Q: What does optB88-vdW//rev-vdW-DF2 give for Al(CH₃)₃F* dissociation into Al(CH₃)₂F* and CH₃* on Rh(111) (remark: the same calculation in rev-vdW-DF2 missed its lab check; a bond is so stretched that an adsorbate may be little more than its pieces; a pose with a barely broken bond is lower; the path may not begin at the reactant's pose; DFT didn't follow the whole path)?
A: The energy barrier for the surface reaction from the adsorbed initial state is 0.20 eV.

Q: What does r²SCAN+rVV10//rev-vdW-DF2 give for the reaction MoCp(CO)(NO)* → Mo(CO)(NO)* + (Cp)* on Mo(321) (remark: the same calculation in rev-vdW-DF2 missed its lab check; the barrier may be too low, as DFT didn't follow the whole path; the saddle is mainly another motion than the bond's breaking)?
A: The energy barrier for the surface reaction from the adsorbed initial state is 0.20 eV.

Task: estimate the r²SCAN+rVV10//rev-vdW-DF2 result for the elementary step CH₃C(C)CHC(C)C* + * → CH₃C(C)CHCC* + C* on Ru(0001) (remark: the same calculation in rev-vdW-DF2 missed its lab check).
Answer: energy barrier for the surface reaction from the adsorbed initial state 0.95 eV